Compound; Method; Remark; E_m(Sb_Rh–V_Rh) along [1-10] [eV]; E_m(Sb_Rh–V_Rh) along [33-2] [eV]
diffusion of Sb along the Σ11 (113)[1-10] symmetric tilt GB in fcc Rh; RPBE; the same calculation in r2SCAN missed its lab check; 1.12; 1.90